Simulation summary

RPBE ΔSCF on r2SCAN+rVV10 geometries predicts that a surface Pd atom (bonded to 9 Pd, and to C and Mo of the adsorbate; 0.1 Å above the adsorbate-free surface's top heavy atom) beside intact adsorbed Mo(CO)6 on clean Pd(111) (θ = 0.95 nm⁻²) (remark: its lab check passed, but had no case like this; at best metastable, as a reacted form is lower) has a core-level Pd 3d5/2 binding energy (from the Fermi level, calibrated to one measured line) of 335.72 eV and a core-level Pd 3d5/2 binding-energy shift (relative to the substrate's own line) of 0.63 eV.